Q: What does r2SCAN+rVV10 on rescaled r2SCAN geometries give for interstitial C in NbN [P-6m2] (most stable site, C takes a site of N and pushes that atom out, C next to 1 N, host N displaced off the lattice sites, C taken from CH4 with release of H2) (remark: not checked against measurements)?
A: The solution energy without ZPE correction is 6.45 eV and the solution energy with zero-point vibrational energy (ZPVE) evaluated at the r2SCAN level is 5.93 eV.

Q: What does PBEsol on r2SCAN geometries give for an extra Ir atom in amorphous La2O3 (charge +3, Fermi level at mid-gap, mean over cells' lowest sites) (remark: not checked against measurements; a learned potential made the glass; the glass settled further in some cells)?
A: The incorporation energy with respect to bulk Ir is 2.35 eV and the dissolution energy with respect to a free Ir atom is -6.03 eV.

Task: estimate the DFT (r2SCAN) result for an extra Cr atom in hydrogenated amorphous silicon carbonitride (SiCN:H) with 39% H (charge +1, Fermi level at mid-gap, mean over cells' lowest sites) (remark: not checked against measurements; the glass is a bond-switching model).
Answer: incorporation energy with respect to bulk Cr 2.28 eV and dissolution energy with respect to a free Cr atom -1.21 eV

Q: What does RPBE on r2SCAN geometries give for Ag on Zr's site in ZrC [Fm-3m] (remark: not checked against measurements)?
A: The solution energy of Ag relative to bulk Ag and bulk Zr is 7.13 eV.

Q: What does r2SCAN+rVV10 on r2SCAN geometries give for an extra Mg atom in amorphous SiOCN with 11% H (charge 0, mean over cells' lowest sites) (remark: not checked against measurements; the glass is a bond-switching model; the glass settled further in some cells)?
A: The incorporation energy with respect to bulk Mg is -0.38 eV and the dissolution energy with respect to a free Mg atom is -2.19 eV.

Q: What does optB86b-vdW on r2SCAN geometries give for the point defect Ga_C in molybdenum monocarbide [P-6m2] (remark: not checked against measurements)?
A: The heat of solution of gallium (references: bulk Ga, diamond-phase carbon) is 4.83 eV.

Q: What does RPBE on r2SCAN geometries give for the point defect Ca_Rh in rhodium aluminide [Pm-3m] (remark: not checked against measurements; may not be converged with the cell's size)?
A: The solution energy of Ca relative to bulk Ca and bulk Rh is 4.07 eV.

Q: What does DFT (r2SCAN) give for an additional sodium atom in the amorphous Ni55W45 matrix (optimized from starting points in the largest free-volume pockets, avg. over sites) (remark: not checked against measurements; a learned potential made the glass)?
A: The incorporation energy with respect to bulk Na is 2.74 eV and the solution energy at the easiest hop's saddle against bulk Na is 4.60 eV.

Q: What does optB86b-vdW on r2SCAN geometries give for Cd on Hf's site in HfC [Fm-3m] (remark: not checked against measurements)?
A: The solution energy of Cd relative to bulk Cd and bulk Hf is 7.20 eV.

Task: estimate the DFT (r2SCAN) result for the point defect Ti_i in trinickel silicide [Pm-3m] (remark: not checked against measurements; it pushes an atom of Ni off its site).
Answer: E_sol(Ti) vs. bulk Ti 3.19 eV

Task: estimate the optB86b-vdW on r2SCAN geometries result for the point defect Ga_Ru in ruthenium aluminide [Pm-3m] (remark: not checked against measurements).
Answer: solution energy of Ga relative to bulk Ga and bulk Ru 0.45 eV

Q: What does RPBE on r2SCAN geometries give for the point defect Be_Si in titanium disilicide [Cmcm] (most favorable crystallographically distinct site, rich conditions limited only by the pure elements or spontaneous vacancies, no other intermetallics or compounds included) (remark: not checked against measurements)?
A: The heat of solution of bulk beryllium at the Ti-rich limit is -0.78 eV and the heat of solution of bulk beryllium at the Si-rich limit is -0.09 eV.

Q: What does HSE06 on r2SCAN geometries give for one extra W atom in 7% F fluorosilicate glass (SiOF) (in charge state +1, EF = (E_VBM + E_CBM)/2, averaged over the most favourable site per cell) (remark: not checked against measurements; the glass is a bond-switching model)?
A: The dissolution energy with respect to a free W atom is -1.76 eV.

Q: What does DFT (r2SCAN) give for Bi on Cu's site in CuAl2 [I4/mcm] (remark: not checked against measurements)?
A: The solution energy of Bi relative to bulk Bi and bulk Cu is 3.70 eV.

Q: What does r2SCAN+rVV10 on rescaled r2SCAN geometries give for the V_Ti–Cl complex in Ru1 Ti1 [Pm-3m] (Cl coordinated by 8 Ru and 5 Ti, vacancy formation energy included, Cl referenced to Cl2 gas and removed Ti to elemental Ti) (remark: not checked against measurements)?
A: The solution energy without ZPE correction is 4.58 eV and the solution energy with zero-point vibrational energy (ZPVE) evaluated at the r2SCAN level is 4.59 eV.

Task: estimate the HSE06 on r2SCAN geometries result for an additional iron atom in the amorphous InGaZnO4 matrix (in charge state +3, EF = (E_VBM + E_CBM)/2, averaged over the most favourable site per cell) (remark: not checked against measurements; a learned potential made the glass).
Answer: dissolution energy with respect to a free Fe atom -7.28 eV

Task: estimate the PBEsol on r2SCAN geometries result for the point defect Bi_Si in zirconium disilicide [Cmcm] (lowest-energy inequivalent site) (remark: not checked against measurements).
Answer: solution energy of Bi relative to bulk Bi and bulk Si 1.90 eV

Task: estimate the PBEsol on r2SCAN geometries result for Ca_i in Si-rich a-SiN:H with 13 at.% H (charge state 0, averaged over the lowest-energy site in each cell) (remark: not checked against measurements; the glass is a bond-switching model).
Answer: incorporation energy with respect to bulk Ca -1.10 eV and dissolution energy with respect to a free Ca atom -3.21 eV

Task: estimate the DD-PBE0 on r2SCAN geometries result for Ag_i in Si-rich a-SiN:H with 13 at.% H (in charge state +2, EF = (E_VBM + E_CBM)/2, averaged over the most favourable site per cell) (remark: not checked against measurements; the glass is a bond-switching model; charge or spin leaves the guest in some cells).
Answer: dissolution energy with respect to a free Ag atom 1.12 eV

Q: What does DFT (r2SCAN) give for an additional rhodium atom in the amorphous TiO2 matrix (in charge state +1, EF = (E_VBM + E_CBM)/2, averaged over the most favourable site per cell) (remark: not checked against measurements; a learned potential made the glass)?
A: The incorporation energy with respect to bulk Rh is 0.47 eV and the dissolution energy with respect to a free Rh atom is -4.93 eV.

Q: What does PBEsol on r2SCAN geometries give for an additional nickel atom in the amorphous GeSe matrix (in charge state -1, EF = (E_VBM + E_CBM)/2, averaged over the most favourable site per cell) (remark: not checked against measurements; a learned potential made the glass)?
A: The incorporation energy with respect to bulk Ni is -0.29 eV and the dissolution energy with respect to a free Ni atom is -5.75 eV.

Task: estimate the r2SCAN+rVV10 on rescaled r2SCAN geometries result for the point defect Cl_i in ruthenium oxide [P4_2/mnm] (ground-state site, kick-out geometry with Cl on the O site, Cl neighbors: 3 Ru and 8 O, matrix O shifted off-lattice, Cl source: HCl, by-product: H2) (remark: not checked against measurements; run without spin, though r2SCAN would give the crystal moments).
Answer: solution energy without ZPE correction 5.98 eV and solution energy with zero-point vibrational energy (ZPVE) evaluated at the r2SCAN level 6.00 eV

Q: What does optB86b-vdW on r2SCAN geometries give for the point defect La_V in vanadium mononitride [P-6m2] (Δμi ≤ 0 and vacancy E_f ≥ 0 as the only bounds on the rich limits, no limits from other compounds) (remark: not checked against measurements)?
A: The heat of solution of bulk lanthanum at the V-rich limit is 7.19 eV and the heat of solution of bulk lanthanum at the N-rich limit is 4.46 eV.

Q: What does RPBE on rescaled r2SCAN geometries give for Br trapped at a vacancy of Si in VSi2 [P6222] (Br next to 5 V and 9 Si, including the vacancy's formation, Br taken from HBr with release of H2, removed Si referred to the pure element) (remark: not checked against measurements)?
A: The solution energy without ZPE correction is 4.19 eV and the solution energy with zero-point vibrational energy (ZPVE) evaluated at the r2SCAN level is 4.21 eV.

Q: What does PBEsol on r2SCAN geometries give for the point defect Os_W in tungsten mononitride [Pm-3m] (remark: not checked against measurements)?
A: The solution energy of Os relative to bulk Os and bulk W is 1.75 eV.

Task: estimate the PBEsol on rescaled r2SCAN geometries result for the V_N–He complex in hafnium mononitride [Fm-3m] (He with 3 Hf and 3 N neighbors, including vacancy formation, chemical potentials from gaseous He and pure N) (remark: not checked against measurements).
Answer: solution energy without ZPE correction 6.82 eV and solution energy with zero-point vibrational energy (ZPVE) evaluated at the r2SCAN level 6.93 eV

Q: What does r2SCAN+rVV10 on rescaled r2SCAN geometries give for the V_C–He complex in Al1 C1 Ti2 [P6_3/mmc] (He coordination: 3 Ti, includes vacancy creation, reference states: gaseous He, pure element for removed C) (remark: not checked against measurements)?
A: The solution energy without ZPE correction is 5.66 eV and the solution energy with zero-point vibrational energy (ZPVE) evaluated at the r2SCAN level is 5.74 eV.

Q: What does optB86b-vdW on r2SCAN geometries give for the point defect Sn_Hf in hafnium diboride [P6/mmm] (Δμi ≤ 0 and vacancy E_f ≥ 0 as the only bounds on the rich limits, no limits from other compounds) (remark: not checked against measurements; may not be converged with the cell's size)?
A: The heat of solution of bulk tin at the Hf-rich limit is 7.06 eV and the heat of solution of bulk tin at the B-rich limit is 3.93 eV.

Task: estimate the r2SCAN+rVV10 result for one Ar atom in Zr2Al2O7 (amorphous) (most stable site in a single supercell, center 1.25 Å from the nearest unperturbed host atom, shortest guest–host distance d(Ar–Al) = 2.37 Å) (remark: not checked against measurements; a learned potential made the glass; bonds of the glass change).
Answer: E_sol (vs. free gas, < 0 if bound) 2.84 eV and zero-point vibrational energy (ZPVE) correction to the solution energy 0.04 eV

Task: estimate the DFT (r2SCAN) result for an extra Sb atom in phosphosilicate glass with one P to eight Si (charge +1, Fermi level at mid-gap, mean over cells' lowest sites) (remark: not checked against measurements; the glass is a bond-switching model).
Answer: incorporation energy with respect to bulk Sb 2.65 eV and dissolution energy with respect to a free Sb atom 0.11 eV

Q: What does RPBE on r2SCAN geometries give for the point defect Ge_Nb in niobium disilicide [P6_222] (Δμi ≤ 0 and vacancy E_f ≥ 0 as the only bounds on the rich limits, no limits from other compounds) (remark: not checked against measurements)?
A: The heat of solution of bulk germanium at the Nb-rich limit is 4.74 eV and the heat of solution of bulk germanium at the Si-rich limit is 3.16 eV.

Q: What does PBE0-D3(BJ) on r2SCAN+rVV10 geometries give for one He atom in WO3 (amorphous) (most stable site in a single supercell, center 3.6 Å from the nearest unperturbed host atom, shortest guest–host distance d(He–O) = 3.58 Å) (remark: not checked against measurements; a learned potential made the glass; bonds of the glass change; its cells are open ones, with large voids; counted from a lower form of the glass)?
A: The E_sol (vs. free gas, < 0 if bound) is -0.02 eV.